| crystal | functional | remark | formation energy referenced to solid Mo and gas-phase CH4, H2O, NH3 and H2 [eV] |
|---|---|---|---|
| MoN(CO) adsorbed on Mo(110) | rev-vdW-DF2 | this method missed its lab check | 0.31 |